Simulation summary

Calculations on Al0.4375Ga0.5625As/GaAs0.9375P0.0625 on AlAs0.75P0.25(001) with HSE06 with spin–orbit coupling yield an E_c(second layer) - E_c(first layer) of -0.265 eV, an E_v(first layer) - E_v(second layer) of -0.220 eV, a calculated energy gap of the first layer of 1.89 eV and a calculated energy gap of the second layer of 1.41 eV.
Calculations on Im-3m Mo(110) on F-43m GaSb(110) with r²SCAN+rVV10 with HSE06 band edges (remark: this method failed a lab check: a barrier's change between two metals on one substrate) yield a Schottky barrier Φ_n of 0.217 eV and a Schottky barrier Φ_p of 0.397 eV.
Calculations on cubic Mo(100)/rhombohedral Ba3As2O8(01-12) with r²SCAN+rVV10 (remark: this method failed a lab check: work of separation) yield a work of separation (WoS) of 1.16 J/m².
Calculations on P4/nmm LaSF(001) on F-43m AlP(110) with r²SCAN+rVV10 with HSE06 band edges yield an E_v(film) - E_v(substrate) of -0.879 eV and an E_c(film) - E_c(substrate) of -0.791 eV.
Calculations on the orthorhombic Bi2Al4O9(100)/tetragonal ZnSnAs2(110) interface with r²SCAN+rVV10 with HSE06 band edges yield an E_v(film) - E_v(substrate) of -2.48 eV and an E_c(film) - E_c(substrate) of 0.732 eV.
With r²SCAN+rVV10 with HSE06 band edges, we obtain for PbWO4(101) (scheelite type) with an Ag(001) overlayer a Schottky barrier Φ_n of 1.70 eV.
Calculations on BaTiO3/Ba0.5Sr0.5HfO3 on SrZr0.5Sn0.5O3(001) with a dielectric-dependent hybrid with spin–orbit coupling yield an E_v(first layer) - E_v(second layer) of 0.819 eV, a calculated energy gap of the first layer of 3.05 eV and a calculated energy gap of the second layer of 6.01 eV.
With r²SCAN+rVV10, we obtain for 1L-HfS2/1L-Mo0.5W0.5Se2 a binding energy per unit area of 15.6 meV/Å^2, a vertical distance between the layers of 3.45 angstrom and a dipole-induced potential step at the interface of 0.0612 eV.
Calculations on Mg(0001)/1L-SnSe with r²SCAN+rVV10 yield a rigid work of separation of 0.651 J/m², a vertical distance between the monolayer and the surface of 2.83 angstrom, a work function Φ of the contact of 3.89 eV and a vacuum level change (sheet-covered minus bare surface) of 0.107 eV.
With r²SCAN+rVV10, we obtain for C2/m Al2O3(100) on P-4m2 InGaAs2(001) [zincblende (100)] a work of separation (WoS) of 0.520 J/m², a minimum interfacial distance of 2.09 angstrom and an interfacial dipole shift of -0.793 eV.
With r²SCAN+rVV10, we obtain for cubic LaS(100)/cubic Au(100) a work of separation (WoS) of 2.18 J/m², a minimum interfacial distance of 3.23 angstrom and a V_CPD of -3.11 eV.
Calculations on orthorhombic Ba2ZnAs2(010)/cubic ZrO2(111) with r²SCAN+rVV10 yield a work of separation (WoS) of 0.755 J/m², a minimum interfacial distance of 2.73 angstrom and an interfacial dipole shift of -1.75 eV.
With r²SCAN+rVV10, we obtain for Zn(0001)/1L-SnSe a rigid work of separation of 0.570 J/m², a vertical distance between the monolayer and the surface of 3.02 angstrom, a work function Φ of the contact of 4.26 eV and a vacuum level change (sheet-covered minus bare surface) of -0.206 eV.
With r²SCAN+rVV10 with HSE06 band edges, we obtain for the hexagonal Si3N4(11-20)/orthorhombic KAuO2(011) interface an E_v(film) - E_v(substrate) of -0.219 eV and an E_c(film) - E_c(substrate) of 2.67 eV.
With r²SCAN+rVV10 with HSE06 band edges, we obtain for hexagonal Ti2AlN(0001) on a trigonal Er2O2Se(0001) substrate (remark: this method failed a lab check: a barrier's change between two metals on one substrate; 4f levels left out) a Schottky barrier Φ_n of 0.580 eV and a Schottky barrier Φ_p of 2.39 eV.
With r²SCAN+rVV10, we obtain for orthorhombic ScGe2(021)/tetragonal AgGaS2(101) a minimum interfacial distance of 2.36 angstrom and an interfacial dipole shift of -0.249 eV.
With r²SCAN+rVV10, we obtain for SrO(001) (rock salt type) with a Sn(100) overlayer an interface distance d_int of 2.96 angstrom.
Calculations on cubic YP(100)/trigonal TiS2(0001) with r²SCAN+rVV10 yield a minimum interfacial distance of 2.98 angstrom and an interfacial dipole shift of -1.83 eV.
With r²SCAN+rVV10 with HSE06 band edges, we obtain for the cubic K2SiF6(110)/cubic ScPtSb(110) interface an E_v(film) - E_v(substrate) of -7.27 eV and an E_c(film) - E_c(substrate) of 2.16 eV.
With r2SCAN meta-GGA, we obtain for the (001) monoclinic TiMo5 surface (C2/m, #12) an E_surf of 3.22 J/m².
Calculations on the GaAs0.6875P0.3125/Hg0.1875Zn0.375Mg0.4375S heterojunction grown on GaAs(110) with HSE06 with spin–orbit coupling (remark: this method failed a lab check: barrier for electrons) yield an E_c(second layer) - E_c(first layer) of -0.215 eV.
With DD-r²SCANH with spin-orbit coupling, we obtain for BaZnAsF (P4/nmm) an E_g^dir − E_g (DD-r2SCANH) of 0.00 eV.
With r²SCAN+rVV10 with HSE06 band edges, we obtain for the orthorhombic Ba3P4(010)/orthorhombic Cu2CdSiS4(010) interface an E_v(film) - E_v(substrate) of 1.47 eV and an E_c(film) - E_c(substrate) of 0.178 eV.
Calculations on cubic TiPtSn(100)/tetragonal Cu2ZnGeTe4(100), lattice match 2 with r²SCAN+rVV10 yield a work of separation (WoS) of 1.43 J/m², a minimum interfacial distance of 2.54 angstrom and an interfacial dipole shift of -0.238 eV.
Calculations on tetragonal YSi2(103)/tetragonal LaCuOSe(101), lattice match 2 with r²SCAN+rVV10 (remark: this method failed a lab check: work of separation) yield a work of separation (WoS) of 1.24 J/m².
Calculations on 1L-BiTeBr/1L-Bi2Se3 with r²SCAN+rVV10 yield a binding energy per unit area of 11.0 meV/Å^2, a vertical distance between the layers of 3.40 angstrom and a dipole-induced potential step at the interface of -0.0175 eV.
Calculations on the β-AlGaO3/β-Al1.5Ga0.5O3 heterojunction grown on β-AlGaO3(001) with a dielectric-dependent hybrid with spin–orbit coupling (remark: this method failed a lab check: barrier for holes) yield an E_v(first layer) - E_v(second layer) of 0.181 eV.
Calculations on cubic VIr3(100) on a tetragonal ZnAl2Se4(100) substrate with r²SCAN+rVV10 with HSE06 band edges (remark: this method failed a lab check: a barrier's change between two metals on one substrate) yield a Schottky barrier Φ_n of 1.83 eV and a Schottky barrier Φ_p of 1.40 eV.
With r²SCAN+rVV10, we obtain for Fm-3m Au(111) on R-3m KLaO2(0001) a minimum interfacial distance of 3.37 angstrom and an interfacial dipole shift of 3.58 eV.
With r²SCAN+rVV10, we obtain for cubic ZnS(110)/orthorhombic SrV2O6(101) a work of separation (WoS) of 0.716 J/m², a minimum interfacial distance of 1.99 angstrom and an interfacial dipole shift of 1.46 eV.
Calculations on cubic PdCu3(100)/monoclinic BiVO4(010) with r²SCAN+rVV10 yield a minimum interfacial distance of 1.96 angstrom and an interfacial dipole shift of -0.427 eV.
Calculations on the cubic CaSe(100)/orthorhombic PbZrO3(001) interface with r²SCAN+rVV10 with HSE06 band edges yield an E_v(film) - E_v(substrate) of 1.72 eV and an E_c(film) - E_c(substrate) of 1.03 eV.